Calculated properties

## Mn13Pt6Sb13 (R3), elements: metals
r2SCAN results
remark: another defect is cheaper
formation energy E<sub>f</sub> of the most favorable swap defect between two different elements: 1.16 eV